{"compound": "Cd4 Ge1 O16 Sn5", "space_group": "No. 2", "system": "point defect V_O (q = 0) (site 5 of 8), 26-atom cell, from the pure elements", "method": "DFT-LDA", "remark": "doubtful: it includes the strain energy of another functional's geometry", "energy of formation [eV]": 3.2}
{"compound": "ordered CaBr1.5Cl0.5", "space_group": "No. 6", "system": "point defect Bi_Ca (next to 5 Br and 1 Cl), 1 in 8", "method": "DFT (PBEsol)", "theoretical widest band gap in the vicinity of the Fermi level [eV]": 2.435, "theoretical energy gap between occupied and unoccupied states [eV]": 0.741}
{"compound": "Al3 B3 N5 P1", "space_group": "No. 8", "system": "point defect Al_B (q = 0) (next to 3 N), 36-atom cell", "method": "HSE06+D3", "remark": "doubtful: the cells may differ in a second way, such as a distortion that only some of them made, so their differences needn't come from the stated change", "theoretical widest band gap in the vicinity of the Fermi level [eV]": 2.369, "theoretical energy gap between occupied and unoccupied states [eV]": 2.369}
{"compound": "(100)-oriented Sb2 Sr2 Te1 surface", "space_group": "No. 139", "system": "6.4 Å film", "method": "DFT (PBEsol)", "surface energy [J m⁻²]": 0.9}
{"compound": "Fe8Pt", "space_group": "I4/mmm", "method": "hybrid DFT (HSE06)", "DOS near E_F (about ±0.2 eV) [states/eV per atom]": 0.351, "spin polarisation near the Fermi level [%]": -44.01, "largest atomic spin magnetic moment [Bohr magnetons]": 3.074}
{"compound": "(11-20)-oriented ordered Sr0.5Ca0.5Si2 surface", "space_group": "No. 164", "system": "5.9 Å film", "method": "BEEF-vdW", "theoretical E_g [eV]": 0.0}
{"compound": "Ca2 Hg1 I4", "space_group": "No. 166", "method": "SCAN+rVV10", "formation energy [eV per atom]": -1.7}
{"compound": "CoCu6", "space_group": "R-3m", "system": "(0001) surface, 14.4 Å film", "method": "DFT (PBEsol)", "theoretical E_g [eV]": 0.0}